Experiment gives PbSeO3 (P21/m) a band gap of 3.17 eV.
Task: estimate the GLLB-SC result for molybdomenite (PbSeO3).
Answer: theoretical bandgap E_g from the GLLB-SC potential 5.04 eV